{"compound": "Ba2O24Ti11", "space_group": "P1, #1", "method": "HSE06, on the structure from r²SCAN+rVV10", "ion-clamped dielectric constant from the HSE06 hybrid functional": 4.79}
{"compound": "zincite (OZn)", "method": "HSE06, on the structure from r²SCANh", "ion-clamped dielectric constant from the HSE06 hybrid functional": 3.73, "lab value": "electronic permittivity = 3.75 (wurtzite)"}
{"compound": "KNdO2", "space_group": "R-3m, #166", "method": "HSE06, on the structure from r²SCANh", "ion-clamped dielectric constant from the HSE06 hybrid functional": 3.33}
{"compound": "Al2O5Sn", "space_group": "Cmcm, #63", "method": "HSE06, on the structure from r²SCANh", "ion-clamped dielectric constant from the HSE06 hybrid functional": 3.15}